Simulation summary

[r2SCAN meta-GGA] Pd2AuSn (P4/mmm), neutral Pd vacancy (next to 4 Au, 4 Pd and 4 Sn), 32-atom cell: density of states within about 0.4 eV of the Fermi energy = 0.477 states/eV per atom
[DFT (PBEsol)] cobalt hafnium fluoride (CoHfF6) (Fm-3m): density of states within about 0.4 eV of the Fermi energy = 0.514 states/eV per atom, spin polarisation of the electronic states near the Fermi level = -100 %, largest single-site spin moment (m_max) = 2.645 μB
[HISS] tantalum vanadium carbide (Ta7VC8) (P-1), N at the C position (N_C) (site 4 of 4), 1/16 substitution: density of states within about 0.4 eV of the Fermi energy = 0.239 states/eV per atom
[optB88-vdW] intermetallic TiNi2Al3 (P4/mmm), Ta at the Ti position (TaTi), 1/4 substitution: density of states within about 0.4 eV of the Fermi energy = 0.505 states/eV per atom
[BEEF-vdW] yttrium carbide (Y5C) (R-3m), neutral interstitial C (C_i), periodic cell with 24 atoms: density of states within about 0.4 eV of the Fermi energy = 1.186 states/eV per atom
[DFT (PBEsol)] Cu2GeSe3 (P31m), Al substituting for Ge, 1 in 6: density of states within about 0.4 eV of the Fermi energy = 0.399 states/eV per atom
[SG4] TaW (R3): density of states within about 0.4 eV of the Fermi energy = 0.895 states/eV per atom, mixing enthalpy (reference states: Ta and W, both in space group Pm-3n) = -6.825 meV atom⁻¹
[rev-vdW-DF2] rubidium copper telluride (RbCuTe3) (C2/c), Cd at the Cu position (CdCu), 1/6 substitution: density of states within about 0.4 eV of the Fermi energy = 0.386 states/eV per atom